* TlSr2VO6 (P21/c, monoclinic): r2SCAN meta-GGA electronic permittivity by r2SCAN 6.39
* RbTl2AlF6 (Fm-3m): r2SCAN meta-GGA electronic permittivity by r2SCAN 2.67